Computed values

compound	system	theory	remark	elastic stiffness C11 [GPa]	elastic stiffness C12 [GPa]	elastic stiffness C13 [GPa]	elastic stiffness C33 [GPa]	elastic stiffness C44 [GPa]
wurtzite-structure AlN with 8.33% of its cation sites occupied by La	(0001) thin film under 0% biaxial strain, one quasirandom Al44La4N48 supercell, monodomain state	DFT (PBEsol)	not checked against measurements	313	132	108	310	89